1. Co7Ge (Fm-3m): PET-OMat-S (machine-learned potential) (remark: without LO-TO splitting) top optical phonon 275 cm⁻¹